Calculated properties

## SiO2(101) (α-cristobalite, 4.9 single silanols/nm²), band of the symmetric N-C stretch of CH2 bonded to C and N (mixed with the Si-N stretch of N bonded to two C and Si; C-C stretch of CH3 bonded to C; one mode per cell) at the reacting site after the step O-H* + SiMe3(NEt2) → O-SiMe2(NEt2)* + CH4, in-plane cell area of 1.6 nm²
PBEsol results
remark: not checked against measurements; the product may have lower forms; rough, from few k-points
infrared intensity (per cell, summed over both in-plane directions): 89 km/mol

## gaseous CBr2I, name: dibromoiodomethyl radical
binary-encounter-Bethe (BEB) theory on G0W0 levels//ωB97X-D3(BJ) results
remark: not checked against measurements
electron-impact ionization rate coefficient (Maxwellian electrons, kT = 2 eV): 7.2e-16 m³/s
electron-impact ionization rate coefficient (Maxwellian electrons, kT = 3 eV): 5.2e-15 m³/s
electron-impact ionization rate coefficient (Maxwellian electrons, kT = 5 eV): 3e-14 m³/s
electron-impact ionization rate coefficient (Maxwellian electrons, kT = 10 eV): 1.3e-13 m³/s